Task: estimate the rev-vdW-DF2 result for O-precovered Rh(111) (9.9 O per nm²) with adsorbed CH2CHCH (lateral cell area: 1.01 nm²) (remark: the layer rearranges into a higher form than its reference, and a lower one may exist; the search may have missed a lower arrangement of the layer).
Answer: shortest C–Rh bond length between adsorbate and surface 2.03 Å, length of the longest C-H bond within the adsorbed species 1.10 Å and d_max(C-C) within the adsorbate 1.45 Å

Task: estimate the scalar-relativistic r2SCAN result for an isolated pair of neutral Te and Hf atoms (lowest electronic state found, spin-unrestricted) (remark: spin-contaminated, so the true ground state's may differ).
Answer: number of spin-up minus spin-down electrons with the atoms 2.2 Å apart 0.00 and number of spin-up minus spin-down electrons with the atoms 2.4 Å apart 0.00

Task: estimate the ωB97M-V//PBE0-D3(BJ) result for the gas-phase reaction PH2(SiMe3) → PH2 + SiMe3.
Answer: bond-breaking enthalpy at 298 K 322.6 kJ mol⁻¹, reaction Gibbs free energy at 298 K and 1 bar 275 kJ mol⁻¹, reaction Gibbs free energy at 500 K and 1 bar 243 kJ mol⁻¹ and reaction Gibbs free energy at 700 K and 1 bar 212 kJ mol⁻¹

Task: estimate the ωB97M-V/SMD//B3LYP-D4 result for oxidative attack by H2O2 on the Si–H bond of Si(OH)3-H in water (3 additional explicit water molecules, 1 M etchant, stepwise oxidation) (remark: this method missed its lab check).
Answer: gas-phase electronic contribution to the activation free energy at 25 °C 8.3 kJ mol⁻¹, implicit solvation contribution to the free energy barrier at 25 °C 59.0 kJ mol⁻¹, vibrational zero-point term in the activation Gibbs energy at T = 25 °C 4.5 kJ mol⁻¹, thermal enthalpy contribution to the Gibbs free energy of activation at 25 °C -6.1 kJ mol⁻¹ and entropic contribution (−TΔS‡) to the Gibbs free energy of activation at 25 °C 62.6 kJ mol⁻¹